Simulation summary

* rhombohedral CoGe2Sr (R-3m, No. 166), (11-20)-oriented surface, 8.0 Å thick: DFT (PBEsol) surface energy 1.04 J m-2
* orthorhombic As4Ga3In2P (Imm2, No. 44), (010)-oriented surface, 10.2 Å thick: HSEsol (remark: doubtful: it includes the strain energy of another functional's geometry) surface energy 0.73 J m-2
* tetragonal AuMgSr2 (P4/mmm, No. 123), (110)-oriented surface, 13.4 Å thick: PET-OMat-S (machine-learned potential) surface energy 0.40 J m-2
* hexagonal Al3In2PdY3 (P-62m, No. 189), (10-10)-oriented surface, 18.5 Å thick: vdW-DF3-opt2 (remark: doubtful: it includes the strain energy of another functional's geometry) surface energy 1.33 J m-2
* monoclinic Ni4Pd (C2/m, No. 12), (001)-oriented surface, 15.9 Å thick: MEAM (force field) surface energy 2.00 J m-2
* Cu2Al (P-3m1), (10-10) surface, 10.7 Å film: DFT (PBEsol) surface energy 1.80 J m-2
* CoCu8 (I4/mmm), (001) surface, 5.3 Å film: MEAM (force field) surface energy 1.41 J m-2
* rhombohedral Al3As2InSb2 (R3m, No. 160), (11-20)-oriented surface, 10.6 Å thick: MACE-MPA-0+D3(BJ) (machine-learned potential) surface energy 0.71 J m-2